Calculated properties

Task: estimate the r2SCAN+rVV10 result for the (110) face of rutile germanium dioxide in P42/mnm, tetragonal (15.6 Å film).
Answer: valence band maximum below the vacuum level 8.18 eV

Q: What does optB88-vdW give for a neutral vacant S site (VS) (site 1 of 4) in NbMo3S4Se4 in Pm, monoclinic (24-atom cell, from the pure elements) (remark: doubtful: it includes the strain energy of another functional's geometry)?
A: The energy of formation is 2.84 eV.

Task: estimate the GGA-PBEsol result for ScCu2InO4 in C2/m, monoclinic.
Answer: E_form -1.79 eV/atom

Task: estimate the HSE result for rock-salt yttrium nitride.
Answer: computed maximum bandgap in the neighbourhood of the Fermi energy 1.072 eV and computed E_gap (HOMO-LUMO) 1.072 eV
Measurements on it find a band gap of 1.5 eV.